First-principles data

## Mn2PAsS6, isolated sheet
PBE results
remark: doubtful
EA: 4.6 eV

## HgGeCl6, sheet
HSE06@PBE results
EA: 4.6 eV

## CdSnSeTe, isolated sheet
PBEsol results
remark: doubtful
EA: 3.9 eV

## W3S4Se2, isolated sheet
PBEsol results
remark: doubtful
EA: 3.6 eV

## GeSb2Se2Te2, isolated sheet
SCAN results
remark: doubtful
EA: 5.1 eV

## ordered Sb2Se1.5Te1.5, isolated sheet, uniaxially strained by +0.75% along a shortest lattice vector
PBE results
EA: 4.7 eV

## ordered SnS0.5Se0.5, isolated sheet
SCAN results
EA: 3.2 eV

## ordered BiSbSe0.5Te2.5, isolated sheet, uniaxially strained by +1.5% along a shortest lattice vector
HSE06+D3(BJ) results
EA: 4.4 eV

## WSeTe, isolated sheet, +2% in-plane biaxial strain
MS2 results
remark: doubtful
EA: 3.6 eV

## WCu2S2Se2, isolated sheet, +0.8% in-plane biaxial strain
PW91 results
remark: doubtful
EA: 4.1 eV

## GeS, isolated sheet, uniaxially strained in-plane by -1.2%, normal to a shortest lattice vector
LDA results
EA: 3.5 eV

## ScTeCl, isolated sheet
PBEsol results
EA: 5.0 eV

## Bi3SbTe6, isolated sheet
HSE06 results
EA: 4.3 eV

## GaSe, sheet
r2SCAN results
EA: 3.6 eV

## TiSeTe, sheet, on the lattice of HfSeTe
revPBE results
remark: doubtful
EA: 4.7 eV

## ordered GeS0.25Se0.25Te0.5, isolated sheet, +3% in-plane biaxial strain
HSE06@PBE results
EA: 3.7 eV

## InTe, isolated sheet
r2SCAN results
EA: 3.7 eV

## MoS2, sheet, +1.2% biaxial strain in its plane
PBEsol results
EA: 4.4 eV

## In3TeSeS, isolated sheet
revPBE results
EA: 4.2 eV

## BiSbSTe2, isolated sheet
HSE06@PBE results
remark: doubtful
EA: 3.9 eV

## SnSSe, sheet
r2SCAN+D3(BJ) results
remark: doubtful
EA: 5.0 eV

## PbSe, sheet
RPBE results
EA: 3.1 eV

## In4AlGaS6, sheet
PBE results
remark: doubtful
EA: 4.3 eV

## ZnCaBr4, isolated sheet
HSEsol results
EA: 3.5 eV

## CdF2, sheet
PBE results
EA: 5.0 eV

## TiSSe, sheet
HSEsol results
remark: doubtful
EA: 5.5 eV

## ordered Hf0.5Zr0.5SSe, isolated sheet, +2% in-plane biaxial strain
HSE03 results
EA: 5.0 eV

## Bi3SbS3Te3, sheet, +2% biaxial strain in its plane
PBE results
remark: doubtful
EA: 5.1 eV

## SbAsN2, isolated sheet
LAK results
EA: 2.8 eV

## ordered GaSe0.5S0.5, isolated sheet
AM05 results
remark: doubtful
EA: 3.4 eV

## Sc2Ge2Se5, isolated sheet, -1% in-plane biaxial strain
LDA results
EA: 4.9 eV

## BSb, isolated sheet
RPBE results
EA: 4.1 eV